{"formula": "Pb2SSe", "sg": "R-3m", "xc": "PBEsol", "elastic constant C33 [GPa]": 81.35, "elastic constant C44 [GPa]": 49.56, "Poisson's ratio (Hill average)": 0.266, "longitudinal speed of sound in a polycrystal [km/s]": 3.501, "transverse speed of sound in a polycrystal [km/s]": 1.977, "elastic Debye temperature [K]": 218.2}
{"formula": "Ca2BiI", "sg": "R-3m", "xc": "PBEsol", "mean electron effective mass [m_e]": 0.37}
{"formula": "KZrAsO5", "sg": "C2/c", "xc": "DD-RSH-CAM", "computed smallest direct gap [eV]": 7.018}
{"formula": "Na3BiS4", "sg": "I-43m", "xc": "PBEsol", "formation energy [eV/atom]": -0.64}
{"formula": "LiCuGa2Se4", "sg": "I-4", "case": "+1.5% strain applied along the [110] axis", "xc": "HSE06", "computed smallest direct gap [eV]": 2.077}
{"formula": "Nb3TaMo4", "sg": "P4/mmm", "xc": "r²SCAN+SOC", "computed band gap [eV]": 0.00}
{"formula": "In2GaP2As", "sg": "I-4m2", "case": "biaxial ε_∥ = +1.5%, (001) plane", "xc": "GFN1-xTB (tight binding)", "volume [Å³/atom]": 25.5}
{"formula": "Hf2VRh9", "sg": "P-3m1", "xc": "SevenNet-0 (machine-learned potential)", "formation energy [eV/atom]": -0.64}
{"formula": "Co3Ni", "sg": "Pm-3m", "case": "at 1.5 gigapascals", "xc": "HISS", "volume [Å³/atom]": 11.3}
{"formula": "In2AlGaN3As", "sg": "Cm", "xc": "r2SCAN", "lattice constant a [Å]": 13.33, "lattice constant b [Å]": 3.406, "lattice constant c [Å]": 6.190, "density [g/cm³]": 5.835, "mean distance to the nearest neighbour [Å]": 2.063, "β of the conventional cell [°]": 116.2}
{"formula": "AgCu2Pt", "sg": "P-6m2", "xc": "mBEEF", "density of states within about 0.2 eV of the Fermi level [states/eV per atom]": 0.331, "mean Fermi velocity [10⁵ m/s]": 9.166}
{"formula": "Gd3KNa2S6", "sg": "C2/m", "xc": "PBEsol", "computed band gap [eV]": 1.78}